Simulation summary

formula  symmetry  case  functional  remark  result
gas-phase dissociation ZnMe(iBu)⁺ → Zn(iBu) + CH3⁺  -  -  ωB97M-V//ωB97X-D3(BJ)  not checked against measurements  fragmentation energy at 0 K 4.52 eV
elementary step MoCl5* + SiH3* → MoCl4* + SiH3Cl* on Si-terminated tetragonal MoSi2(112)  -  -  harmonic transition-state theory on RPBE//rev-vdW-DF2  only an estimate, as no saddle converged; further bonds break past the saddle  log10 of the forward rate constant in site⁻¹ s⁻¹ at 200 °C and unit coverages -4.6; log10 of the forward rate constant in site⁻¹ s⁻¹ at 300 °C and unit coverages -1.6; log10 of the forward rate constant in site⁻¹ s⁻¹ at 400 °C and unit coverages 0.6; log10 kb (s⁻¹ per site, unit coverages) at 300 °C 1.6
aluminium nitride  P63mc  recoiling Al atom, hexagonal wurtzite lattice, struck atom bound to 4 nitrogen atoms, cell of 192 atoms at 0 K, knocked towards one of them at roughly 3° to the bond line, 3° from heading straight for a bonded atom and 108° from the hexagonal axis, initial line of flight missing the nitrogen atom 1.9 Å ahead by 0.1 Å, a single recoil of 20.6 eV  PBEsol on r2SCAN geometries  not checked against measurements  stored energy E_stored of the displacement damage after structural relaxation 7.98 eV
splitting of an adsorbed N2H4 molecule into 2 NH2 adspecies on Rh(111)  -  -  optB88-vdW//rev-vdW-DF2  not checked against measurements  ΔE_rxn (species adsorbed separately) -1.33 eV
the reaction CH2CO* → CH2* + CO* on Co(0001)  -  -  harmonic transition-state theory on r2SCAN+rVV10//rev-vdW-DF2  the same calculation in rev-vdW-DF2 missed its lab check on barriers  log10 kb (s⁻¹ per site, unit coverages) at 300 °C 8.0; log₁₀ of the surface reaction probability per collision from the gas phase at 300 °C 0.0
bare W(110)  -  Mo(CO)6 adsorbed on a full inhibitor layer of pyridine (bound by pyridine → C5H4N* + ½ H2; 4.7 per nm²), 1.48 nm² cell  r2SCAN+rVV10  -  nearest-neighbour distance from the molecule's O to inhibitor H 2.46 Å; height of the precursor Mo atom above the topmost heavy atom of the undisturbed layer 3.1 Å; sum of the Bader net atomic charges over the adsorbed molecule -0.07 e
the gas-phase reaction P(OtBu)3 + NH3 → P(NH2)(OtBu)2 + tBuOH  -  -  PBE0-D3(BJ)  not checked against measurements  enthalpy of reaction at 298 K 29.4 kJ/mol; entropy change of the reaction at 298 K and 1 bar 40 J/(mol K)
scandium trialuminide  Pm-3m  free-standing 3.06 nm thick (100) film, 15 atomic planes, both outermost planes Al, [010] transport at 300 K  RPBE on rescaled r2SCAN geometries  not checked against measurements  Sharvin conductance per unit width 20.7 G₀/nm; Sharvin conductance per unit cross section GSh/A 0.518 ×10¹⁵ S/m²; bulk-normalized ballistic conductance per area 0.902; conductivity ratio σ/σ_bulk assuming equal, constant relaxation times 0.877